HgMgS₂ (I4₁/amd); LDA; near-Fermi-level density of states (DOS, window half-width ≈ 0.2 eV): 0.133 states/eV per atom
WNi4 (I4/m); PBEsol; Debye temperature (elastic): 438.4 K